r²SCAN shifted to the HSE06 gap predicts that B-Nb2O5 (space group C2/c) has a n(0) of 2.30, an electronic dielectric constant of 5.29, an optical constant n at 589 nm of 2.38, an optical birefringence (λ → ∞) of 0.180, a 589 nm birefringence of 0.213 and an Abbe number of 22. In experiments on Nb2O5 (C2/c), the refractive index is 2.64 (B, at 632.8 nm).
r²SCAN+rVV10 shifted to the HSE06 gap predicts that C12H20N10O6Zn (space group P-1, #2) has a n(0) of 1.72, an electronic dielectric constant of 2.94, an optical constant n at 589 nm of 1.75, an optical birefringence (λ → ∞) of 0.396, a 589 nm birefringence of 0.449 and an Abbe number of 24.
r²SCAN shifted to the HSE06 gap predicts that K3BiO4 (space group P-1, #2) has a n(0) of 1.80, an electronic dielectric constant of 3.23, an optical constant n at 589 nm of 1.87, an optical birefringence (λ → ∞) of 0.077, a 589 nm birefringence of 0.098 and an Abbe number of 13.
r²SCAN+rVV10 shifted to the HSE06 gap gives GeAs4Te7 (space group P-3m1, #164) a n(0) of 7.50, an electronic dielectric constant of 56.3, an optical constant n at 589 nm of 4.95, an optical birefringence (λ → ∞) of 0.715, a 589 nm birefringence of 1.227 and a direct optical absorption onset E_onset at 1 μm⁻¹ of 0.62 eV.
r²SCAN shifted to the HSE06 gap gives Ba3TmRu2O9 (space group P63/mmc, #194) a n(0) of 2.45, an electronic dielectric constant of 5.98, an optical constant n at 589 nm of 2.38, an optical birefringence (λ → ∞) of 0.355, a 589 nm birefringence of 0.852 and a direct optical absorption onset E_onset at 1 μm⁻¹ of 1.67 eV.
r²SCAN+rVV10 shifted to the HSE06 gap gives LaInSe2 (space group R-3m) a n(0) of 2.84, an electronic dielectric constant of 8.06, an optical constant n at 589 nm of 3.28, an optical birefringence (λ → ∞) of 0.064, a 589 nm birefringence of 0.208 and a direct optical absorption onset E_onset at 1 μm⁻¹ of 2.19 eV.
r²SCAN shifted to the HSE06 gap + spin-orbit coupling predicts that Rb2LiBiF6 (space group Fm-3m) has a n(0) of 1.60, an electronic dielectric constant of 2.57, an optical constant n at 589 nm of 1.62, an Abbe number of 38, a direct optical absorption onset E_onset at 1 μm⁻¹ of 5.53 eV and a calculated optical absorption onset relative to Eg of 0.46 eV.
r²SCAN+U+rVV10 shifted to the HSE06 gap predicts that nickel hexafluoroantimonate (space group P-1, #2) has a n(0) of 1.51, an electronic dielectric constant of 2.29, an optical constant n at 589 nm of 1.53, an optical birefringence (λ → ∞) of 0.006, a 589 nm birefringence of 0.006 and an Abbe number of 66.
r²SCAN shifted to the HSE06 gap gives AcRh2O6 (space group P-31m, #162) a n(0) of 4.72, an electronic dielectric constant of 22.3, an optical constant n at 589 nm of 2.01, an optical birefringence (λ → ∞) of 2.074, a 589 nm birefringence of 0.659 and a direct optical absorption onset E_onset at 1 μm⁻¹ of 0.52 eV.
r²SCAN+rVV10 shifted to the HSE06 gap predicts that CmI3 (space group R-3, #148) has a n(0) of 2.04, an electronic dielectric constant of 4.18, an optical constant n at 589 nm of 2.11, an optical birefringence (λ → ∞) of 0.032, a 589 nm birefringence of 0.041 and an Abbe number of 21.
r²SCAN shifted to the HSE06 gap predicts that KBaNpO4 (space group I4mm, #107) has a n(0) of 1.88, an electronic dielectric constant of 3.55, an optical constant n at 589 nm of 1.92, an optical birefringence (λ → ∞) of 0.082, a 589 nm birefringence of 0.076 and an Abbe number of 28.
r²SCAN shifted to the HSE06 gap predicts that Ga2Al4O8(O2) (space group Pnnm, #58) has a n(0) of 1.63, an electronic dielectric constant of 2.67, an optical constant n at 589 nm of 1.65, an optical birefringence (λ → ∞) of 0.097, a 589 nm birefringence of 0.107 and an Abbe number of 55.
r²SCAN shifted to the HSE06 gap predicts that Li4Sc3AlSe8 (space group R-3m, #166) has a n(0) of 2.66, an electronic dielectric constant of 7.06, an optical constant n at 589 nm of 2.98, an optical birefringence (λ → ∞) of 0.201, a 589 nm birefringence of 0.401 and a direct optical absorption onset E_onset at 1 μm⁻¹ of 2.10 eV.
r²SCAN+rVV10 shifted to the HSE06 gap predicts that RbCeNiSe3 (space group Cmcm, #63) has a n(0) of 2.92, an electronic dielectric constant of 8.55, an optical constant n at 589 nm of 2.64, an optical birefringence (λ → ∞) of 0.861, a 589 nm birefringence of 0.331 and a direct optical absorption onset E_onset at 1 μm⁻¹ of 1.18 eV.
r²SCAN+rVV10 shifted to the HSE06 gap gives UOBr2 (space group Cm) a n(0) of 2.21, an electronic dielectric constant of 4.88, an optical constant n at 589 nm of 2.43, an optical birefringence (λ → ∞) of 0.229, a 589 nm birefringence of 0.506 and a direct optical absorption onset E_onset at 1 μm⁻¹ of 2.48 eV.
r²SCAN+rVV10 shifted to the HSE06 gap predicts that C26H20N6 (space group P-1, #2) has a n(0) of 1.93, an electronic dielectric constant of 3.71, an optical constant n at 589 nm of 1.73, an optical birefringence (λ → ∞) of 0.416, a 589 nm birefringence of 0.835 and a direct optical absorption onset E_onset at 1 μm⁻¹ of 1.74 eV.